DFT results

compound	symmetry	method	remark	bulk modulus [GPa]
trigonal TaHfSe2Te2	P-3m1, No. 164	rVV10	-	36
monoclinic CdCaBa2C4O12	Pm, No. 6	SevenNet-l3i5+D3(BJ) (machine-learned potential)	doubtful: the cell is unstable against strain in DFT	61
cubic GaAuYCd	F-43m, No. 216	PET-OMat-S (machine-learned potential)	-	73
tetragonal Al5Rh4Co	P4/m, No. 83	DFT (PBEsol)	-	208
monoclinic ZnN2F2	C2/m, No. 12	r²SCAN+D3(BJ)	-	27
BaNb2O6	Pbam	DFT (PBEsol)	-	126
hexagonal ordered Mg0.5Zn1.5Pd	P6/mmm, No. 191	hybrid DFT (HSE06)	-	100
orthorhombic AlCrS3	Cmc2_1, No. 36	rVV10	-	47